Simulation summary

Rh₃ZnB (P6₃/mmc, No. 194) | r2SCAN | modulus of elasticity in shear 42.0 GPa | Young's modulus (Y) 118 GPa | Poisson's ratio 0.40 | density 10 g/cm3 | inverse volume compressibility 201 GPa | universal anisotropy index (5G_V/GR + KV/KR − 6) 0.41
Sc₃CoSn (P6₃/mmc, No. 194) | r2SCAN | modulus of elasticity in shear 46.1 GPa | Young's modulus (Y) 114 GPa | Poisson's ratio 0.23 | density 4.97 g/cm3 | inverse volume compressibility 70.5 GPa | universal anisotropy index (5G_V/GR + KV/KR − 6) 0.06
LaIr2Sn2 (P21/m) | r2SCAN | modulus of elasticity in shear 25.1 GPa | Young's modulus (Y) 70.7 GPa | Poisson's ratio 0.41 | density 11.3 g/cm3 | inverse volume compressibility 124 GPa | universal anisotropy index (5G_V/GR + KV/KR − 6) 1.0
C₆H₄CdN₄S₂ (P2₁/m, No. 11) | r2SCAN+rVV10 | modulus of elasticity in shear 6.0 GPa | Young's modulus (Y) 15.4 GPa | Poisson's ratio 0.29 | density 2.23 g/cm3 | inverse volume compressibility 11.7 GPa | universal anisotropy index (5G_V/GR + KV/KR − 6) 5.0
Zr₃NbGa₂C₂ (P3m1, No. 156) | r2SCAN | modulus of elasticity in shear 96.8 GPa | Young's modulus (Y) 238 GPa | Poisson's ratio 0.23 | density 6.75 g/cm3 | inverse volume compressibility 146 GPa | universal anisotropy index (5G_V/GR + KV/KR − 6) 0.08
Cs₃Rb₂InBr₆ (C2/m, No. 12) | r2SCAN+rVV10 | modulus of elasticity in shear 6.1 GPa | Young's modulus (Y) 16.1 GPa | Poisson's ratio 0.33 | density 3.79 g/cm3 | inverse volume compressibility 15.6 GPa | universal anisotropy index (5G_V/GR + KV/KR − 6) 6.2
TiMn2B4 (Immm) | r2SCAN | modulus of elasticity in shear 220 GPa | Young's modulus (Y) 506 GPa | Poisson's ratio 0.15 | density 5.61 g/cm3 | inverse volume compressibility 238 GPa | universal anisotropy index (5G_V/GR + KV/KR − 6) 0.11
MgNiPdF₆ (P4₂nm, No. 102) | r2SCAN+U | modulus of elasticity in shear 34.6 GPa | Young's modulus (Y) 93.9 GPa | Poisson's ratio 0.36 | density 4.66 g/cm3 | inverse volume compressibility 109 GPa | universal anisotropy index (5G_V/GR + KV/KR − 6) 3.4
RhPt₃Sb₄ (P2/m, No. 10) | r2SCAN | modulus of elasticity in shear 39.2 GPa | Young's modulus (Y) 108 GPa | Poisson's ratio 0.37 | density 12 g/cm3 | inverse volume compressibility 141 GPa | universal anisotropy index (5G_V/GR + KV/KR − 6) 0.42
Sc₃As₂ (Pnma, No. 62) | r2SCAN | modulus of elasticity in shear 56.2 GPa | Young's modulus (Y) 140 GPa | Poisson's ratio 0.24 | density 4.62 g/cm3 | inverse volume compressibility 90.3 GPa | universal anisotropy index (5G_V/GR + KV/KR − 6) 0.23
ScRh₂IrB (P4/mmm, No. 123) | r2SCAN | modulus of elasticity in shear 113 GPa | Young's modulus (Y) 291 GPa | Poisson's ratio 0.29 | density 10.9 g/cm3 | inverse volume compressibility 228 GPa | universal anisotropy index (5G_V/GR + KV/KR − 6) 0.55
AgCu₂SnSe₄ (I4̄2m, No. 121) | r2SCAN | modulus of elasticity in shear 17.1 GPa | Young's modulus (Y) 46.9 GPa | Poisson's ratio 0.37 | density 5.82 g/cm3 | inverse volume compressibility 61.9 GPa | universal anisotropy index (5G_V/GR + KV/KR − 6) 0.96